Calculated properties

SrCaHf2O6 in Pmc21 was studied in r2SCAN+SOC, where its hole-band spin splitting equals 14 meV, its k-linear spin-splitting coefficient of the valence band equals 0.23 eV Å, its conduction-band spin-orbit splitting Δ_SO equals 0.24 eV, its CB spin splitting equals 0.00 meV and its conduction-band spin-splitting coefficient α equals 0.11 eV Å.
Within r2SCAN+SOC, TlLaSnBr6 in No. 163 is found to have a hole-band spin splitting of 0.00 meV, a k-linear spin-splitting coefficient of the valence band of 0.00 eV Å, a CB spin splitting of 0.00 meV and a conduction-band spin-splitting coefficient α of 0.00 eV Å.
Within r2SCAN+SOC, C7H10F6O4 in No. 15 is found to have a hole-band spin splitting of 0.00 meV, a k-linear spin-splitting coefficient of the valence band of 0.00 eV Å, a CB spin splitting of 0.00 meV and a conduction-band spin-splitting coefficient α of 0.00 eV Å.
Na2InO2F in Pmmn was studied in r2SCAN+SOC, where its hole-band spin splitting equals 0.00 meV, its k-linear spin-splitting coefficient of the valence band equals 0.00 eV Å, its CB spin splitting equals 0.00 meV and its conduction-band spin-splitting coefficient α equals 0.00 eV Å.
zinc telluride in No. 136 was studied in r2SCAN+SOC, where its hole-band spin splitting equals 0.00 meV, its k-linear spin-splitting coefficient of the valence band equals 0.00 eV Å, its CB spin splitting equals 0.00 meV and its conduction-band spin-splitting coefficient α equals 0.00 eV Å.
Within r2SCAN+SOC, MgP2O6 in C2/c is found to have a hole-band spin splitting of 0.00 meV, a k-linear spin-splitting coefficient of the valence band of 0.00 eV Å, a CB spin splitting of 0.00 meV and a conduction-band spin-splitting coefficient α of 0.00 eV Å.
Within r2SCAN+SOC, BaTeS2 in No. 44 is found to have a hole-band spin splitting of 12 meV, a k-linear spin-splitting coefficient of the valence band of 0.34 eV Å and a CB spin splitting of 160 meV.
PaIO6 in No. 148 was studied in r2SCAN+SOC, where its hole-band spin splitting equals 0.00 meV, its k-linear spin-splitting coefficient of the valence band equals 0.00 eV Å, its CB spin splitting equals 0.00 meV and its conduction-band spin-splitting coefficient α equals 0.00 eV Å.
Within r2SCAN+SOC, NaZn2GaO4 in No. 121 is found to have a hole-band spin splitting of 0.00 meV and a CB spin splitting of 0.00 meV.
Mg4V2O9 in No. 165 was studied in r2SCAN+SOC, where its hole-band spin splitting equals 0.00 meV, its k-linear spin-splitting coefficient of the valence band equals 0.00 eV Å, its CB spin splitting equals 0.00 meV and its conduction-band spin-splitting coefficient α equals 0.00 eV Å.
Within r2SCAN+SOC, CaYAgS3 in Cmcm is found to have a hole-band spin splitting of 0.00 meV, a k-linear spin-splitting coefficient of the valence band of 0.00 eV Å, a CB spin splitting of 0.00 meV and a conduction-band spin-splitting coefficient α of 0.00 eV Å.
Within r2SCAN+SOC, K2HgGeSe4 in I-42m is found to have a hole-band spin splitting of 0.00 meV, a k-linear spin-splitting coefficient of the valence band of 0.07 eV Å and a CB spin splitting of 0.00 meV.